First-principles data

PBEsol+D3(BJ) run on RbS₃Br [No. 160] (remark: doubtful: it includes the strain energy of another functional's geometry) finished: formation energy = -0.49 eV per atom
GGA-PBEsol run on Si₂GeC [No. 8] finished: formation energy = 0.65 eV per atom
HSE06 hybrid DFT run on Zn₂Sn₂SbP₃ [No. 5] finished: formation energy = -0.20 eV per atom
vdW-DF2 run on PdSb₂ [No. 58] finished: formation energy = -0.22 eV per atom
GGA-PBEsol run on NaKS [P4/nmm] finished: formation energy = -0.88 eV per atom
DFT-LDA run on CsScSe₂ [No. 166] (remark: doubtful: it includes the strain energy of another functional's geometry) finished: formation energy = -1.63 eV per atom
r²SCAN+SOC run on HfZrGa [P4/nmm] (remark: doubtful: it includes the strain energy of another functional's geometry) finished: formation energy = -0.43 eV per atom
r2SCAN meta-GGA run on In₅NP₄ [No. 44] finished: formation energy = -0.25 eV per atom
mBEEF run on HfTi₃ [No. 63] (remark: doubtful: it includes the strain energy of another functional's geometry) finished: formation energy = 0.03 eV per atom
MS2 run on FeIr₂Al₃ [No. 123] (remark: doubtful: it includes the strain energy of another functional's geometry) finished: formation energy = -0.80 eV per atom
HSE06 hybrid DFT run on Pt₅AlGa [No. 123] finished: formation energy = -0.68 eV per atom
GGA-PBEsol run on LaCuGe₂Si [No. 107] finished: formation energy = -0.50 eV per atom